NiHfO₃ [R3̄, rhombohedral]; LDA+U; net spin moment: 0.40 μ_B/atom
BeZn₄SeTe₄ [Cm, monoclinic], zinc-site gallium (Ga_{Zn}) (site 4 of 4), sublattice concentration 1/12; DFT-PBEsol (remark: doubtful); net spin magnetisation per cell: 0.100 Bohr magnetons; largest local magnetic moment (spin contribution): 0.022 Bohr magnetons
β-GaSe [P63/mmc], sheet, 2 layers; r²SCAN+D3(BJ); EA: 3.63 eV [expt.: GaSe (phase not stated): electron affinity = 3.35 eV]
anatase TiO₂(110) surface [I4₁/amd, tetragonal], slab thickness = 6.6 Å; PBEsol+U; IP: 6.37 eV [expt.: TiO2 (anatase, I41/amd): ionisation energy = 7.3 eV (valence band maximum relative to vacuum)]